DFT results

* amorphous SiO2 with 4.1 OH per nm², reaction O-H* + TiCl4 → O-TiCl3* + HCl at a full inhibitor layer of acetic acid (bound by AcOH + OH* → C2H3O2* + H2O; 3.4 per nm²), less one molecule per cell,, 1.45 nm² cell, gas at 10 Pa: transition-state theory on optB88-vdW//r²SCAN+rVV10 (remark: not checked against measurements; one patch of a glass that a learned potential made; the slab has a lower form; with estimated vibrations) log10 of the net rate per site in s⁻¹ at 150 °C, ignoring competing reactions 0.7, log10 of the net rate per site in s⁻¹ at 250 °C, ignoring competing reactions 0.6, log10 of the net rate per site in s⁻¹ at 350 °C, ignoring competing reactions 0.5
* cubic aluminum phosphide (F-43m), Sn substituting for P at an intrinsic stacking fault (ISF) on (111), charge -1: PBEsol on rescaled r²SCAN geometries (VASP) (remark: not checked against measurements; uncertain by about 0.005 eV from the potential step across the fault) dopant segregation energy at the site closest to the fault plane, taken from the side of the polar fault with the lower dopant energy, negative values meaning segregation is favored -0.016 eV, minimum segregation energy over sites near the planar fault, for the side of the polar fault on which the defect has the lower energy, negative if bound to the fault -0.018 eV
* second intermediate in the aqueous cleavage of the Si-N bond of Si(NH2)F2-NH2 (a cluster model of silicon nitride) by water, 3 further explicit waters, in pure water, associative path; at this point: adduct: B3LYP-D4/C-PCM Si–N(leaving group) distance 1.762 Å, Si–O distance to the incoming group 1.722 Å, angle between the newly formed bond and the leaving-group bond 114 deg
* amorphous 4:2:3 indium-gallium-zinc oxide, Zn atom (bonded to 4 O; 3.33 Å from the defect) at an O vacancy (charge 0; the missing O was bonded to 3 In; nearest metals In at 1.5 Å, In at 2.1 Å, In at 2.5 Å, Zn at 2.8 Å and Zn at 3.3 Å): DFT (r2SCAN) (remark: such values missed their lab check; a learned potential made the glass) ⁶⁷Zn quadrupole coupling C_Q (eQV_zz/h) 26.7 MHz, electric field gradient asymmetry parameter 0.60
* Hf(OtBu)4 adsorbed on bare Mo(110), coverage 0.65 per nm², intact: rev-vdW-DF2 shortest adsorbate–surface Hf–Mo distance 2.79 Å
* bare Cu(111), bis(cyclopentadienyl)ruthenium adsorbed on a full inhibitor layer of 3-hexyne (bound by hexyne → C6H9* + ½ H2; 2.7 per nm²), 1.48 nm² cell: transition-state theory on rev-vdW-DF2//r²SCAN+rVV10 (remark: not checked against measurements; with estimated vibrations) Arrhenius parameter E$_{a}$ of molecular desorption at 250 °C 0.39 eV, log10 of the molecular desorption rate constant in s⁻¹ at 150 °C 11.6, log10 of the molecular desorption rate constant in s⁻¹ at 250 °C 12.5, log10 of the molecular desorption rate constant in s⁻¹ at 350 °C 13.1
* the gas-phase dissociation AuMe(CO)⁻ → Au(CO) + CH3⁻: ωB97M-V//ωB97X-D3(BJ) (remark: not checked against measurements) dissociation energy at 0 K 3.57 eV
* HfO$_{2}$:Lu (Pca2₁, 12.5% cation-site substitution, 3.12% of O sites vacant for charge balance), stress-free, one quasi-random Hf28Lu4O62 cell, single domain, axis 1 the long one and 3 along the polarization as counted from fluorite: DFT (r2SCAN) (remark: not checked against measurements) e33 -0.60 C/m², e31 -0.52 C/m², e32 -1.01 C/m², e15 0.10 C/m², e24 0.64 C/m²